Si(111) with an on-top H monolayer (one per top Si) plus an additional 1.7 HCl per nm², recoil ejection of Cl from the surface, Cl knocked outward at 0° to the surface normal, starting 0.26 Å below the highest atom, 1 Cl-Si bond to the substrate, 1.15 nm² supercell at 0 K / DFT (r2SCAN) (remark: Bader's method divides the host's own bonds unreliably) / mean partial charge from Bader analysis on the silicon attached to it before momentum transfer 0.45 e